First-principles data

| Crystal | Symmetry | Functional | Permittivity at 633 nm (ε1) | Permittivity at 633 nm (ε2) |
|---|---|---|---|---|
| Lu2Nb2O7 | Fd-3m | r2SCAN | 5.3 | 2.1 |
| MgRhAl11 | C2/m | r2SCAN | -27 | 32 |
| Pd6AuZn | C2/m | r2SCAN | -11 | 20 |
| Ca2Mg5Zn2Al | P4/mbm | r2SCAN | -19 | 9.6 |
| Ta3B2As | P63/mmc | r2SCAN | 6.6 | 22 |
| Ca8IrPd2 | C2/m | r2SCAN | -5.8 | 9.1 |
| Y3NS2 | P-3m1 | r2SCAN | -3.9 | 1.7 |
| Ba2PdCuZn6 | Fm-3m | r2SCAN | 4.9 | 25 |
| Ag4Te2Se | C2/m | r2SCAN | 5.4 | 11 |
| Zr2Rh3Zn2 | C2/m | r2SCAN | 2.1 | 20 |
| β-ditantalum hydride | C222 | r2SCAN | 4.8 | 19 |
| Au2InSn | Pmmn | r2SCAN | -23 | 27 |
| Mg3Ru2IrSn3 | P-62m | r2SCAN | -0.56 | 15 |
| V2MnNi9 | P4/mmm | r2SCAN | -3.7 | 46 |
| La2Rh5SnB2 | P4/mbm | r2SCAN | 9.7 | 15 |
| MoRh2Al8 | Immm | r2SCAN | 12 | 14 |
| Sc5Co4Rh | P4/mmm | r2SCAN | 3.2 | 16 |
| Ca2PdSi3 | Fmmm | r2SCAN | 6.2 | 13 |
| Mg3Ag8 | C2/m | r2SCAN | -17 | 2.8 |
| CuGeP2 | I-42d | r2SCAN | 0.48 | 2.7 |
| Y5MgAl3 | P63/mcm | r2SCAN | -1.3 | 12 |
| MnFe2 | I4/mmm | r2SCAN | -6.7 | 33 |
| HfZn5 | P-62m | r2SCAN | 8.8 | 24 |
| Ca6Si2Sb | Immm | r2SCAN | 6.1 | 11 |